First-principles data

With ωB97M-V//ωB97X-D3(BJ), we obtain for gaseous H2O2 (name: hydrogen peroxide) an O 2p character of the added electron's orbital after structural rearrangement of the anion of 98 % and a r$_{rms}$ of the excess-electron orbital (rearranged anion) of 1.4 Å.